Simulation summary

When a neutral Zn vacancy in rhombohedral Fr$_{4}$ZnP$_{2}$ [#166] (relative to the pure elements, supercell of 28 atoms) is calculated with r2SCAN, the defect formation energy is 2.76 eV.